Simulation summary

Formula; Case; Theory; Remark; Peak total electron-impact ionization cross section [Å²]; Electron energy at the peak of the ionization cross section [eV]
gaseous PtI4; name: platinum tetraiodide; binary-encounter-Bethe (BEB) theory on Hartree-Fock orbitals with an ωB97M-V threshold; "not checked against measurements; its ionization threshold is unsure; Hartree-Fock's electronic state may differ from DFT's"; 24.9; 58
gaseous GeMe3(O2CH); name: (formato)trimethylgermane; binary-encounter-Bethe (BEB) theory on Hartree-Fock orbitals with an ωB97M-V threshold; not checked against measurements; 16.0; 80